LAK on r2SCAN geometries predicts that an O atom (bonded to 1 In, 1 Ga and 2 Zn at 1.93 to 2.19 Å) in amorphous InGaZnO4 generated with a cooling rate of 270 K/ps (defect-free, quenched sample 6) (remark: such values missed their lab check; a learned potential made the glass) has an electric quadrupole coupling constant C_Q of the O-17 nucleus of -2.74 MHz.